DFT results

gas-phase EI fragmentation pathway MoH2 + e⁻ → MoH + H⁺ + 2e⁻ by CCSD(T)//ωB97X-D3(BJ) (remark: not checked against measurements) → reaction threshold energy from thermochemistry at 0 K 15.98 eV
YMgPd [No. 189], relaxed using the r2SCAN functional by LAK + Boltzmann transport with a constant mean free path (remark: the same calculation in r2SCAN missed its lab check; the mean Hall coefficient's sign depends on the scattering that is assumed; so anisotropic that a polycrystal's value can lie far from the mean) → Hall carrier density at 295 K from the absolute value of the average Hall coefficient 6.27 ×10²² cm⁻³, carrier Hall mobility normalised to a mean free path of 1 nm at 295 K 0.587 cm²/Vs
La5RuPb3 [P63/mcm], r2SCAN structure by r2SCAN with spin–orbit coupling → v_F (Fermi-surface average) 1.95 ×10⁵ m/s
an extra O atom in amorphous W2N, in one cell, at the most stable site, with nearby atoms W 2.00, W 2.06, W 2.10, W 2.11 Å away, without zero-point energy by PBEsol on rescaled r2SCAN geometries (remark: not checked against measurements; a cell of the glass isn't fully settled; a learned potential made the glass) → energy of solution per solute atom at the most favorable site with respect to gas-phase triplet O2 -3.02 eV
amorphous In-Zn oxide (In:Zn = 1:2), In atom (bonded to 5 O at 2.08 to 2.18 Å), defect-free, quenched sample 2 by r2SCAN meta-GGA (remark: such values missed their lab check, which had only other elements; a learned potential made the glass) → C_Q(¹¹⁵In) 150 MHz, electric field gradient asymmetry parameter 0.82
single gas-phase pair of neutral P and K atoms, different orbitals for different spins, lowest state found by scalar-relativistic r2SCAN → ⟨S²⟩(R = 1 Å) 0.00, ⟨S²⟩(R = 1.1 Å) 0.00, ⟨S²⟩(R = 1.2 Å) 0.00, ⟨S²⟩(R = 1.3 Å) 0.00, ⟨S²⟩(R = 1.4 Å) 0.00, ⟨S²⟩(R = 1.5 Å) 0.00
dissociative attachment of a free electron to HfF2Cl (gas phase, products HfF2⁻ and Cl) by B2GP-PLYP-D3(BJ)//ωB97X-D3(BJ) (remark: not checked against measurements) → reaction threshold energy from thermochemistry at 0 K 4.27 eV
the aqueous cleavage of the Y-O bond of Y(OH)2(H2O)-OSi(OH)3 (a cluster model of a silicate of Y) by HF, 3 further explicit waters, etchant at 1 mol/L, a path on which the metal first binds the new group by ωB97M-V/C-PCM//B3LYP-D4 (remark: this method missed its lab check; includes the metal's uptake of water; the metal may hold too few waters; forms with a further bridge, which can be much lower, were left out) → Gibbs free energy change from the separated reactants to the product complex at 25 °C -119.6 kJ/mol